{"compound": "substitutional Si at the C site near the interface between SiO₂ and the polar faces of 4H-SiC", "system": "0.4 Å into the 4H-SiC from interface 2, the C face, (000-1), of 4H-SiC against SiO2, at a site bonded to 4 Si", "method": "HSE06", "remark": "one site in one model; a metastable level; includes a wider rearrangement of the stack; not converged with the cell's size; this method missed its lab check", "E_t − E_v (-1/-2), 4H-SiC [eV]": 2.79, "(-1/-2) level below E_C of 4H-SiC [eV]": 0.34, "defect level (-1/-2) above E_V of a-SiO₂ [eV]": 5.14, "trap level (-1/-2) below E_C of a-SiO₂ [eV]": 2.33}
{"compound": "Si dangling bond (backed by three C) with N in place of the Si near the interface of Al2O3 on 4H-SiC(0001)", "system": "0.9 Å into the 4H-SiC from interface 1, the Si face, (0001), of 4H-SiC against Al2O3", "method": "HISS", "remark": "one site in one model; the same calculation in HSE06 missed its lab check", "E_t − E_v (+1/0), 4H-SiC [eV]": 1.06, "E_t − E_v (0/-2), 4H-SiC [eV]": 3.46}